Calculated properties

1. pseudomorphic Fe film on Rh(100): rev-vdW-DF2 (remark: the same calculation in r2SCAN+rVV10 missed its lab check on wetting) wetting energy per atom for monolayer 1 (relative to unstrained bulk metal, negative if wetting is favorable) 0.08 eV, energy change per atom on transferring metal from its unstrained bulk to monolayer 2 0.07 eV, energy change per atom on transferring metal from its unstrained bulk to monolayer 3 0.02 eV, areal energy cost of depositing the first monolayer from the bulk metal (negative if favorable) 0.17 J m-2, energy released per atom on forming the first monolayer from free gas-phase atoms (positive if exothermic) 4.96 eV, subsurface burial energy of the first monolayer, per atom (negative if burial is favored) -0.24 eV
2. surface reaction CH3CH* + O* ⟶ CH2CH* + OH* on the Cu(111) slab: rev-vdW-DF2 (remark: this method missed its lab check) ΔE‡ from the separately adsorbed reactants 0.62 eV
3. InMe3 adsorbed on fluorinated rutile TiO2(110), with 5.2 terminal F and 5.2 bridging F per nm², coverage 0.87 per nm², reacted: split into InCH3 (on F and O) and C2H6 (unbound), 2 In-C bonds opened and 1 C-C bond formed: r²SCAN+rVV10 (remark: not checked against measurements; depends on the slab's thickness; the surface is metastable, as it has a lower form; other products may be lower) energy change on reactive adsorption of the gas-phase molecule (negative if exothermic) -3.47 eV
4. F-covered Rh(111) (9.1 F atoms per nm² on the terrace), etch step *RhF3 + *F → RhF4(g) (the Rh is an adatom, and takes F from the terrace), simulation cell with a 0.99 nm² cross-section parallel to the surface: r²SCAN+rVV10 (remark: not checked against measurements; r2SCAN+rVV10's magnetism here may be an artefact) E(adsorbed product, lowest form found) − E(reactant state) -0.84 eV
5. a free-standing (001) film of 6 cation layers cut from tetragonal (P42/nmc) Hf0.5Zr0.5O2, indexed on a 3.6 × 3.6 × 5.2 Å cell, Hf and Zr in alternate planes, with 1 H2O taken up on each face per 26 Å² cell: r²SCAN on r²SCAN+rVV10 geometries (remark: not checked against measurements; the film left that phase as it relaxed, and what it became depends on the search; sensitive to the arrangement of H) abs(E_vac(top face) − E_vac(bottom face)) 0.20 eV
6. one Pd atom on free-standing monolayer 1H-MoS2 with three empty S columns about one ring: rev-vdW-DF2 on r²SCAN+rVV10 geometries (remark: not checked against measurements; assumes that the spin changes freely; leaving the opening costs more) through-sheet diffusion barrier from where the atom lands 1.65 eV
7. TiN(111) with a complete O monolayer at the would-be N positions and 1/3 ML of H bound to O, C atom (in C4HF5, which has no bond to the surface; bonded to H and 2 C) of reacted hexafluorobutadiene (split into C4HF5 (with H from the slab, with no bond to the surface) and HF (with H from the slab, with no bond to the surface)), areal coverage of 1.08 per square nanometer: r²SCAN on r²SCAN+rVV10 geometries (remark: an idealized termination; other products may be lower) ground-state q_Bader(C) 0.34 e
8. magnesium and silicon co-doped GaN, rocksalt phase, at 16.7% and 16.7% of the cation sites, respectively, zero stress, one Ga32Mg8Si8N48 special quasirandom structure (SQS): HSE06 on r²SCAN+rVV10 geometries (remark: not checked against measurements) ΔEv relative to wurtzite (anion alignment) -0.29 eV, conduction band minimum relative to that of the wurtzite phase, anion-aligned -0.64 eV
9. Al/Sc-terminated Al3Sc(111) with one outermost Al atom replaced by Br, relaxed Br position: off-site: r²SCAN+rVV10 on rescaled rev-vdW-DF2 geometries (remark: the same calculation in rev-vdW-DF2 missed its lab check on pure metals; metastable, as the impurity lies lower away from the site) formation energy of substitutional Br on the Al site relative to HBr(g) − 1/2 H2(g) and Al(s) -0.65 eV, energy change on moving the impurity to this site from an equivalent site 4.9 Å below the surface -2.61 eV
10. a-InGaZnO4 cooled at a rate of 270 × 10¹² K/s, Ga atom (bonded to 5 O; 3.22 Å from the defect) at interstitial H (charge -1; as a hydroxyl; nearest metals Ga at 2.4 Å, In at 2.6 Å, In at 2.6 Å, Zn at 3.0 Å and Ga at 3.2 Å): r2SCAN (remark: not checked against measurements; a learned potential made the glass; it may ionize in a larger cell; metals trap two of the electrons, and in HSE06 such forms are almost never as stable as charge +1; includes a lasting rearrangement of the glass; without the cell's charged background, about 0.2 eV higher per unit of positive charge; with the core hole its sign may differ) Ga 1s XPS binding energy shift (initial-state approximation) referenced to the mean of all Ga sites in the defect-free film -0.26 eV, initial-state Ga 1s core-level shift (CLS) from the same atom's binding energy in the pristine structure 0.21 eV
11. BNB on Ir(211): rev-vdW-DF2 net QTAIM charge on the adsorbate 0.21 e, work-function difference between the surface with and without the adsorbate, one adsorbate per 1.09 nm² 0.10 eV, highest unscaled harmonic adsorbate frequency ω_max 1167 1/cm
12. the reaction Zn(C2H5)* + RuF5* → Zn(C2H5)F* + RuF4* on Ru(0001): rev-vdW-DF2 (remark: this method missed its lab check; further bonds break past the saddle) ΔE‡ from the separately adsorbed reactants 0.08 eV
13. amorphous SiO2 with a surface OH density of 4.1 nm⁻², band of the symmetric C-H stretch of CH3 bonded to N (3 modes per cell) at the reacting site before the step O-H* + O-Hf(NEtMe)3* → (O)2Hf(NEtMe)2* + HNEtMe (earlier: Hf(NEtMe)4 binds at O-H and loses NEtMe as HNEtMe), cell covering 1.5 square nanometres: PBEsol (remark: such values missed their lab check in r2SCAN+rVV10; one small patch, and a learned potential made the glass) intensity-weighted average harmonic wavenumber 2879 1/cm
14. (10-10) surface of fluorinated wurtzite-type ZnO, 11.9 F atoms/nm², reaction Zn* + 2 F* + 2 Hdmae(g) → Zn vacancy + Zn(dmae)2(g) + 2 HF(g) (dmae = 2-dimethylaminoethoxide) at a top Zn atom (originally bonded to 4 F and 1 O), simulation cell with a 1.34 nm² cross-section parallel to the surface: ωB97M-V//r²SCAN+rVV10 (remark: r2SCAN+rVV10 missed its lab check on which materials etch; the surface is metastable, as it has a lower form) overall energy of reaction per atom etched 2.32 eV
15. Cu substituting for one Nb atom at a depth of 4.1 Å in Si-terminated NbSi2(10-12): rev-vdW-DF2 z(Cu) − z(top atoms of clean surface) -4.19 angstrom, deviation of the copper atom from the regular lattice position 0.10 angstrom, distance between Cu and the closest Si atom 2.60 angstrom, net charge on copper (Bader partitioning) 0.00 e, largest shift in a host atom's position 0.14 angstrom
16. gas-phase reaction Zr(OiPr)4 + H2S → Zr(OiPr)3(SH) + iPrOH: ωB97M-V//PBE0-D3(BJ) (remark: not checked against measurements; the saddle lies below the separated products; the barrier from the reactants' complex may be much higher) enthalpy of activation at 298 K (one step, relative to separated reactants) 9.2 kJ mol⁻¹, Δ‡G (one step, 298 K, 1 bar, from separated reactants) 64 kJ mol⁻¹, Δ‡G (one step, 500 K, 1 bar, from separated reactants) 102 kJ mol⁻¹, Δ‡G (one step, 700 K, 1 bar, from separated reactants) 139 kJ mol⁻¹
17. SiH3N(CH3)2* → SiH2N(CH3)2* + H* on Ni/Si-terminated NiSi(111) with 1.7 preadsorbed CH2CHCH2 per nm², 1.16 nm² of surface per periodic cell: rev-vdW-DF2 (remark: this method missed its lab check on clean surfaces' barriers; an adsorbed state may be short-lived) activation barrier relative to the adsorbed reactant 0.06 eV
18. amorphous HfO2 with 6.7 F per nm², ligand transfer F* + NbCl5 → Cl* + NbFCl4, which hands Cl to a top Hf atom (originally bonded to 5 F and 1 O), 1.19 nm² cell: HSE06-D3(BJ)//r²SCAN+rVV10 (remark: r2SCAN+rVV10 missed its lab check on barriers; a higher saddle may lie on the way; a lower path may exist; one patch of a glass that a learned potential made; the barrier may be largely the molecule's release from another site; the surface is metastable, as it has a lower form) activation barrier relative to the adsorbed state 1.04 eV, relative energy of the transition state, with the separated reactants as zero -0.75 eV, Ea,rev (from the adsorbed products) 0.26 eV
19. bare NiAl(110), full inhibitor layer of aniline (bound by aniline → C6H6N* + ½ H2), 0.92 nm² cell, 4.3 molecules per nm²: r²SCAN+rVV10 average N-Ni bond length to the surface 2.08 angstrom, average N-Al bond length to the surface 1.93 angstrom, mean Q_Bader of a molecule's largest adsorbed fragment -0.74 e, Δμ per cell vs. the uninhibited surface (positive for positive end outward) 0.54 e Å
20. hexagonal CdSe, yttrium on the cadmium site (Y_Cd): DD-RSH-CAM + a hydrogenic model with r²SCAN's band mass (remark: spin-orbit coupling matters here, and is left out; this method missed its lab check) (1+/0) defect level above the top of the valence band 2.09 eV, (1+/0) defect level below the bottom of the conduction band 0.02 eV
21. gas-phase reaction ZnH2 + NH3 → ZnH(NH2) + H2: transition-state theory on PBE0-D3(BJ) (remark: not checked against measurements; the barrier from the reactants' complex may be much higher) log10 of the pseudo-first-order rate coefficient (s⁻¹) at 200 °C under 100 Pa of the co-reactant -5.8, log10 of the pseudo-first-order rate coefficient (s⁻¹) at 300 °C under 100 Pa of the co-reactant -4.0, log10 of the pseudo-first-order rate coefficient (s⁻¹) at 400 °C under 100 Pa of the co-reactant -2.7
22. bixbyite In2O3 in Ia-3, no. 206, indium-site vacancy (V_In), charge +1, spin 1, on the In site with 6 O at a mean 2.19 Å, about C1 symmetry, nucleus: In with 5 O at 2.10 to 2.19 Å, 4.58 Å from the atom with the most spin, mean of 2 alike: DD-PBE0 on HSE06 geometries (remark: a lower, rearranged state exists; the state is in doubt) ¹¹⁵In nuclear quadrupole coupling constant 291 MHz, integrated spin magnetization in the atom's Voronoi volume -0.001 electrons
23. isolated slab with 8 metal-atom layers built from bulk P42/nmc ZrO2 in the (112) orientation, indexing cell 3.6 Å × 3.6 Å × 5.2 Å, NH3 uptake of 1 per 37 Å² per side: r²SCAN+rVV10 (remark: not checked against measurements; it may have no barrier to the lower form; sensitive to the arrangement of H; only metastable; the k-mesh can miss a band edge) electron affinity Eea of the termination with the higher vacuum energy, using the bulk conduction band edge 2.82 eV, electron affinity from the bulk CBM at the surface with the lower vacuum level 2.68 eV
24. Si, substitutional zinc (Zn_Si), μ_tot(q = 0) = 2 μB, μ_tot(q = -1) = 1 μB: HISS (remark: the spin is unsure; such values missed their lab check) emission linewidth at 0 K for electron capture by the 0 charge state 0.17 eV, photoluminescence linewidth at 0 K for recombination of a valence-band hole with the defect in charge state -1 0.12 eV
25. a-In-Zn-O (cation ratio In:Zn = 1:3), O atom (bonded to 1 In and 3 Zn; 3.36 Å from the defect) at an O vacancy (charge 0; the missing O was bonded to 1 In and 3 Zn; nearest metals Zn at 1.7 Å, Zn at 1.8 Å, In at 2.0 Å, Zn at 2.4 Å and In at 3.3 Å): r2SCAN (remark: not checked against measurements; a learned potential made the glass; with the core hole its sign may differ) O 1s XPS binding energy shift (initial-state approximation) referenced to the mean of all O sites in the defect-free film 0.48 eV, initial-state O 1s core-level shift (CLS) from the same atom's binding energy in the pristine structure 0.18 eV
26. perovskite SrSnO3, (001) film at 0% biaxial strain, space group Pnma: r²SCAN+rVV10 (remark: not checked against measurements) mean bond distance around Sr 2.672 angstrom, min. Sr bond length 2.509 angstrom, effective CN of Sr atoms 8.4, largest deviation of Sr from its ideal lattice site 0.16 angstrom, mean bond distance around Sn 2.057 angstrom, min. Sn bond length 2.056 angstrom
27. single tungsten vacancy in a freestanding 2H-WSe2 monolayer at a biaxial tensile strain of 2%: dielectric-dependent range-separated hybrid r²SCAN (remark: such values missed their lab check) (1+/0) defect level above the top of the valence band 0.34 eV, (1+/0) defect level below the bottom of the conduction band 1.95 eV, position of the +1/0 defect transition level relative to E_vac -5.51 eV, (0/1-) defect level above the top of the valence band 1.33 eV, (0/1-) defect level below the bottom of the conduction band 0.96 eV, position of the 0/-1 defect transition level relative to E_vac -4.52 eV
28. gaseous NbO(NH2)2, name: diamidooxoniobium: ωB97X-D3(BJ) ZPE 1.454 eV, lowest harmonic frequency 67 1/cm, highest harmonic frequency ω_max 3655 1/cm
29. a-Al2O3 (7.2 OH/nm²), reaction O-[C4H12NSi]* + AlMe3 → O-AlMe2* + [C4H12NSi]Me (AlMe3 = trimethylaluminium) at a full inhibitor layer of bis(dimethylamino)dimethylsilane (bound by SiMe2(NMe2)2 + H* → SiC4H12N* + C2H7N; 1.8 per nm²), in-plane cell area 1.11 nm², pressure of the gas 10 Pa: transition-state theory on HSE06-D3(BJ)//r²SCAN+rVV10 (remark: not checked against measurements; from a constrained structure, not a true saddle; one patch of a glass that a learned potential made; the slab has a lower form; with estimated vibrations) common logarithm of the net per-site reaction rate in s⁻¹ at 150 °C, competition from other reactions ignored -10.9, common logarithm of the net per-site reaction rate in s⁻¹ at 250 °C, competition from other reactions ignored -6.5, common logarithm of the net per-site reaction rate in s⁻¹ at 350 °C, competition from other reactions ignored -5.3
30. SiBr2(CH3)2 on W(110): r²SCAN+rVV10//rev-vdW-DF2 (remark: the same calculation in rev-vdW-DF2 missed its lab check on binding energies) ΔG_ads (harmonic approximation, 200 °C, 10 Pa) 0.22 eV, ΔG_ads (harmonic approximation, 300 °C, 10 Pa) 0.47 eV, ΔG_ads (harmonic approximation, 400 °C, 10 Pa) 0.72 eV
31. Ca-Zr co-doped wurtzite Al0.75Sc0.25N with 8.33% Ca and 8.33% Zr on the cation sites, zero stress, one Al28Sc12Zr4Ca4N48 special quasirandom structure (SQS): r²SCAN+rVV10 average Born effective charge of Ca perpendicular to the c axis 2.17 e, mean c-axis Born effective charge of Ca 2.23 e, average Born effective charge of N perpendicular to the c axis -2.80 e, mean c-axis Born effective charge of N -2.99 e
32. thermal ALD of Mo3Si on Si-terminated Mo3Si(110) from MoI4, then SiH3N(CH3)2, doses: 10 Pa for 2 s then 100 Pa for 10 s, with 5 s purges: a mean-field microkinetic model on RPBE//rev-vdW-DF2 (worse than guessing on published processes) (remark: this model missed its lab check; growth from the precursor alone may be false; some by-products' volatility is assumed; saturation is unsure, as dense layers rebuild the surface; unlimited, CVD-like growth from an endless supply of gas, off the film's composition) net per-cycle Mo growth at 300 °C 1500 atoms/nm², net per-cycle Si growth at 300 °C 2900 atoms/nm², net per-cycle Mo growth at 400 °C 18000 atoms/nm², net per-cycle Si growth at 400 °C 36000 atoms/nm²